When Ge2 Se3 (R3̄m, No. 166) is calculated with rev-vdW-DF2, the mass density is 5.69 g/cm^3, the energy relative to competing phases is 23 meV/atom and the density of states at the Fermi level is 0.48 per eV per atom.